{"formula": "Cr1 In1 O6 Sr3", "sg": "R-3c, rhombohedral", "case": "Tl substituting for In, substitution level 1/4", "xc": "PBEsol", "remark": "not the ground state", "total magnetic moment per cell [Bohr magnetons]": 12, "largest local spin magnetic moment μ_spin [Bohr magnetons]": 2.430}
{"formula": "Br1 Cl1 Zr1", "case": "Se substituting for Cl in a sheet, doped with 12.5% selenium", "xc": "HSE06", "total magnetic moment per cell [Bohr magnetons]": 1, "largest local spin magnetic moment μ_spin [Bohr magnetons]": 0.468}
{"formula": "GaTaO4", "sg": "Cmmm", "case": "N substituting for O (next to 1 Ga and 2 Ta), 1 in 16", "xc": "rMS-RPBEl", "total magnetic moment per cell [Bohr magnetons]": 1, "largest local spin magnetic moment μ_spin [Bohr magnetons]": 0.537}
{"formula": "Cr1 Ga3", "sg": "P42/mnm, tetragonal", "case": "neutral vacant Ga site (2-fold site), 32 atoms per supercell", "xc": "WC", "remark": "doubtful: the moment doesn't fit the electron count, so bands are partly filled on this k-mesh", "total magnetic moment per cell [Bohr magnetons]": 1.147, "largest local spin magnetic moment μ_spin [Bohr magnetons]": 0.490}